Calculated properties

According to HLE16, Nb2Ca2O7 (space group C2/m, monoclinic) (remark: doubtful) has an orientationally averaged effective hole mass (harmonic average) of 2.960 m0.